First-principles data

formula & symmetry & case & theory & remark & result \\
\hline
antipolar orthorhombic Pbca HfO2 with a scandium cation fraction of 12.5% and a compensating oxygen-vacancy concentration of 3.12% of O sites & - & stress-free, one quasi-random Hf28Sc4O62 cell & r²SCAN & not checked against measurements & energy relative to the polar Pca21 phase -9.2 meV per formula unit \\
β-Si3N4(0001) with 6.0 OH and 6.0 NH per nm² & - & etch step (*N)2(*NH)SiF + HF(g) + HF(g) → (*N)2SiF2···*NH2 + HF(g) (HF adding across the Si-N back bond (to *NH), with a second HF as the proton's relay), 1.50 nm² cell & HSE06-D3(BJ)//r2SCAN+rVV10 & r2SCAN+rVV10 missed its lab check on barriers; a higher saddle may lie on the way; the surface is metastable, as it has a lower form & activation barrier (from the adsorbed state) 0.82 eV; transition-state energy (relative to the separated reactants) -0.18 eV; reverse barrier (from an intermediate) 0.19 eV; overall barrier (largest rise from any state to a later one, desorption included) 1.34 eV \\
(0001) face of α-quartz SiO2 with 9.7 geminal silanols per nm², after 3.5 OH per nm² were substituted by Cl & - & 1.44 nm² cell & RPBE//r2SCAN+rVV10 & - & shift of the vacuum level from the unmodified surface (against the potential deep in the slab) 0.14 eV \\
α-gallium(III) oxide & R-3c & H replacing O (HO) & r²SCAN & - & distance from the H atom to its nearest neighbour, Ga (charge +1) 1.85 Å; displacement of the H atom from the lattice site (charge +1) 0.27 Å \\
isolated slab with 8 metal-atom layers built from bulk P21/c ZrO2 in the (011) orientation & - & with 3 NH3 taken up on each face per 38 Å² cell & r2SCAN+rVV10 & not checked against measurements & mean cation Bader charge in cation layer 1 (counted from the surface, mean of both faces) 2.65 e; mean cation Bader charge in cation layer 2 (counted from the surface, mean of both faces) 2.67 e; mean cation Bader charge in cation layer 3 (counted from the surface, mean of both faces) 2.67 e; mean cation Bader charge in cation layer 4 (counted from the surface, mean of both faces) 2.67 e \\
antipolar orthorhombic (Pbca) ZrO2 with Y on 12.5% of the cation sites and compensating vacancies on 3.12% of the O sites, with the dopants filling adjacent cation planes in turn, normal to the polar phase's a axis & - & stress-free, Zr28Y4O62 cell & HSE06 on r2SCAN+rVV10 geometries & not checked against measurements; the polar phase is strongly distorted & energy relative to the polar Pca21 phase -1.5 meV per formula unit \\
clean GaAs(110) surface & - & surface Ga atom (bonded to 3 As, and to O of the adsorbate; 0.5 Å below the adsorbate-free surface's top heavy atom) beside intact adsorbed EtOH, coverage 0.74 per nm² & r2SCAN ΔSCF on r2SCAN+rVV10 geometries & its lab check passed, but had no case like this & core-level Ga 2p3/2 binding-energy shift (relative to the substrate's own line) 0.18 eV; initial-state part of the Ga 2p3/2 shift (relative to the substrate's own line) -0.19 eV; final-state (screening) part of the Ga 2p3/2 shift (relative to the substrate's own line) 0.37 eV \\
amorphous gallium-zinc oxide (1:1 Ga:Zn) & - & Zn atom (bonded to 3 O; to 4 O without the defect; 2.84 Å from the defect) at interstitial H (charge -1; as a hydroxyl; nearest metals Ga at 2.5 Å, Ga at 2.5 Å, Zn at 2.5 Å, Zn at 2.6 Å and Zn at 2.8 Å) & HSE06 on r2SCAN geometries & such values missed their lab check; a learned potential made the glass; metals trap two of the electrons, and in HSE06 such forms are almost never as stable as charge +1 & quadrupole coupling C_Q of ⁶⁷Zn 33.7 MHz \\
zinc-blende GeSi & F-43m & Br on Ge's site, ordered model, charge +1 & GGA-PBEsol & rough, as its electronic state depends on the k-points & on-site force constant of Br (softest direction) 1.4 eV/Å²; on-site force constant of Br (intermediate direction) 1.4 eV/Å²; on-site force constant of Br (stiffest direction) 2.0 eV/Å² \\
Ni2Al3(11-20) surface & P-3m1 & axes: 4.0 × 4.0 × 4.9 Å & RPBE//rev-vdW-DF2 & not checked against measurements & work function 4.6 eV \\
single Mo adatom on the Cu(100) surface whose outermost layer is one-quarter Al & - & - & transition-state theory on r2SCAN+rVV10 & not checked against measurements; the added element's arrangement is assumed; the prefactor is assumed, and may be tenfold off & rate per path of exchange with a surface atom (25 °C) 17000 s⁻¹; rate per path of exchange with a surface atom (100 °C) 770000 s⁻¹; rate per path of exchange with a surface atom (250 °C) 5.9e+07 s⁻¹; rate per path of exchange with a surface atom (400 °C) 6.5e+08 s⁻¹ \\
the gas-phase dissociative electron attachment e⁻ + Ir(CO)(PF3) → Ir(CO) + PF3⁻ & - & - & r2SCAN-D4//ωB97X-D3(BJ) & not checked against measurements & thermochemical threshold energy at 0 K 2.12 eV \\